Calculated properties

[r2SCAN] Li3Nb6O11 in P-3m1: elastic stiffness constant C11 = 274 GPa, elastic stiffness constant C12 = 95.0 GPa, elastic stiffness constant C13 = 63.3 GPa, elastic stiffness constant C33 = 167 GPa, elastic stiffness constant C44 = 46.3 GPa, elastic stiffness constant C14 = 0.6 GPa
[r2SCAN] RaTl3 in P6_3/mmc: interband ε_2 at 3 eV = 8.1, interband ε_2 at 5 eV = 4.8